* monoclinic Ge3 S2 Se1 Sn3 Te3 (space group Cm, no. 8): PET-OMat-S (machine-learned potential) (remark: doubtful: it includes the strain energy of another functional's geometry) formation energy from the elements -0.24 eV per atom
* rock-salt HfC (space group Fm-3m): TPSS (remark: without LO-TO splitting) maximum zone-center phonon frequency (no LO-TO splitting) 440 cm^-1